At the DFT (PBEsol) level, monoclinic Sr2Ag2SeTeF2 (Cm) shows a bulk modulus K of 56 GPa.

At the PET-MAD-S 1.6 (machine-learned potential) level, tetragonal HfTiRh6 (P4/mmm) (under biaxial strain of +1.2% in the (001) plane) shows an atomic volume of 15 Å³/atom.

At the DFT (PBEsol) level, NiSeO (P213) shows an atomic volume of 12 Å³/atom.

At the rMS-RPBEl level, PbAs2O6 (P-31m) (on the lattice of PbV2O6) shows a harmonic average of the effective mass of holes over crystal directions of 0.616 m₀.

According to DFT (PBEsol), orthorhombic Y2Rh2Co (Immm) (pressure: 15 GPa) has a density of states within about 0.2 eV of the Fermi energy of 0.968 states/eV per atom, a spin polarisation in the vicinity of the Fermi level of -46.39 % and a largest atomic spin magnetic moment of 0.878 μB.

According to optB86b-vdW, In2BiTe (P4/mmm) has a density of states within about 0.2 eV of the Fermi energy of 0.404 states/eV per atom and a Fermi velocity averaged over the Fermi surface of 9.161 10⁵ m/s.

According to WC, tetragonal Mg2BiI (P4/mmm) has a formation energy from the elements of -0.6 eV/atom.

According to PBE0, Sr4Te3S (Pm-3m) (+1% uniaxial strain along [001]) has a calculated min. direct gap of 3.472 eV.